DFT results

1. ordered Hf0.5Ti0.5Ag [P4mm], niobium-on-hafnium substitution (Nb_{Hf}), 1 out of 8: SOGGA substitution energy 0.74 eV
2. BiSeI (bismuth selenoiodide) [Pnma], tellurium-on-iodine substitution (Te_{I}), 1 out of 8: LDA (remark: doubtful: it includes the strain energy of another functional's geometry) substitution energy 2.00 eV
3. TiNbNi(0 1 0) slab [Ima2], slab thickness = 6.1 Å: PET-OMat-S (machine-learned potential) surface energy 2.11 J/m2
4. In6AlP3As4 [Cm]: r2SCAN+rVV10+SOC density of states within about 0.4 eV of the Fermi level 0.408 states/eV per atom